First-principles data

r²SCAN+U predicts that the (0001) facet of PtFeSbO6 (P-31c) (terminated by a half layer of Fe, with 3 O beneath, from the bulk band edges) has an E_vac − E_CBM of 6.6 eV.